Computed values

compound & case & method & remark & smallest bonded Al–N distance [Å] & distance from Al to its farthest bonded N neighbor [Å] & substrate–adsorbate bond distance d(Al–C) [Å] \\
\hline
pristine AlN(10-10) & surface Al atom (bonded to 3 N, and to C of the adsorbate; 0.1 Å above the adsorbate-free surface's top heavy atom) beside reacted AlMe3 (split into C2H6Al (on Al and N) and CH3 (on Al)), coverage = 1.08/nm2 & r2SCAN+rVV10 & other products may be lower & 1.89 & 1.93 & 1.99 \\